Computed values

When the (110) surface of cubic Na<sub>2</sub>CdPb (space group F-43m) (thickness t = 5.3 Å) is calculated with DFT-LDA, the workfunction is 2.49 eV.

When monoclinic Li<sub>4</sub>SiGeO<sub>6</sub> (space group Cm) is calculated with PW91, the heat of formation is -2.23 eV per atom.